Computed values

We ran r2SCAN+rVV10 on a slab model of the orthorhombic Pca21 HfO$_{2}$ (001) surface (free-standing, 6 cation layers) (polarization along the c axis, (1×2) surface cell, 1 O²⁻ added to the positive side and 1 removed from the negative side per 52 Å²) (remark: not checked against measurements; the k-mesh can miss a band edge) and found that its electron affinity (EA) based on the bulk conduction band edge, on the face with positive polarisation charge is 2.64 eV and its bulk-referenced electron affinity (negative polarization face) is 3.16 eV.
When a vacuum-separated ZrO$_{2}$ (001) slab containing 6 cation planes and constructed from the tetragonal structure (space group P42/nmc) (bare slab, Miller indices for a 3.6 × 3.6 × 5.2 Å cell) is calculated with r2SCAN+rVV10 (remark: not checked against measurements; the k-mesh can miss a band edge), the bulk-referenced electron affinity (average of the two surfaces) is 3.54 eV.
When an m-Hf$_{0.5}$Zr$_{0.5}$O$_{2}$ (010) slab in vacuum (P21/c, 6 cation layers) (Hf/Zr in alternate layers, double-sided adsorption, 1 HCl per side, cell area 27 Å²) is calculated with one-shot HSE06 on r2SCAN+rVV10 orbitals and geometries (remark: not checked against measurements; sensitive to the arrangement of H; the k-mesh can miss a band edge), the χ (from bulk CBM, face with higher E$_{vac}$) is 3.65 eV and the electron affinity χ of the lower-E$_{vac}$ face, referenced to the bulk conduction band minimum is 3.62 eV.
We ran one-shot HSE06 on r2SCAN+rVV10 orbitals and geometries on a substrate-free TiO$_{2}$ film (tetragonal rutile, P42/mnm) with (100) orientation and 6 layers of cations (2×2 slab, 3 NH replacing as many O per surface per 54 Å² cell) (remark: not checked against measurements; sensitive to the arrangement of H; one-shot gaps come out too wide in this compound; the k-mesh can miss a band edge) and found that its χ (from bulk CBM, face with higher E$_{vac}$) is 3.11 eV and its electron affinity χ of the lower-E$_{vac}$ face, referenced to the bulk conduction band minimum is 3.08 eV.
We ran one-shot HSE06 on r2SCAN+rVV10 orbitals and geometries on a substrate-free SnO$_{2}$ film (tetragonal rutile, P42/mnm) with (101) orientation and 6 layers of cations (lattice relaxed parallel to the surface, original as-cut areas, both faces bare) (remark: not checked against measurements; a one-shot gap may be too wide; the k-mesh can miss a band edge) and found that its E$_{ea}$ averaged over the two sides is 5.94 eV and its calculated E$_{gap}$ (counting any surface states) is 2.54 eV.
We ran r2SCAN+rVV10 on a free-standing (110) film of 10 cation layers cut from rock salt (Fm-3m) MgO (2×2 cell, with 3 H2O taken up on each face per 50 Å² cell) (remark: not checked against measurements; sensitive to the arrangement of H; the k-mesh can miss a band edge) and found that its χ (from bulk CBM, face with higher E$_{vac}$) is 0.08 eV and its electron affinity χ of the lower-E$_{vac}$ face, referenced to the bulk conduction band minimum is -0.07 eV.